First-principles data

* Ni13Pd2 (space group P-1): DFT (r2SCAN) magnetic moment per atom 0.7 Bohr magnetons per atom
* ThCoAlH2 (space group P63/mmc): DFT (r2SCAN) magnetic moment per atom 0.2 Bohr magnetons per atom
* NaC4Bi2Se (space group P2/m): r2SCAN+rVV10 magnetic moment per atom 0.0 Bohr magnetons per atom
* Ti₂ScO₅ (space group Cmcm): DFT (r2SCAN) magnetic moment per atom 0.0 Bohr magnetons per atom
* Ba4Au3Ge20 (space group Pm-3n): r2SCAN+rVV10 magnetic moment per atom 0.0 Bohr magnetons per atom
* Fe₄ZrHfSi₂ (space group P4/mmm): DFT (r2SCAN) magnetic moment per atom 0.0 Bohr magnetons per atom
* rock-salt LaAs (space group Fm3̄m): DFT (r2SCAN) magnetic moment per atom 0.0 Bohr magnetons per atom
* AlSiAs₄Te₃ (space group P3̄): r2SCAN+rVV10 magnetic moment per atom 0.0 Bohr magnetons per atom